## Pb5C2Ge3 [Cm]
r2SCAN results
first-shell ⟨d⟩ at the Pb site: 2.369 Å

## HgPb3S2Te2 [Cm]
PBEsol results
first-shell ⟨d⟩ at the Pb site: 2.845 Å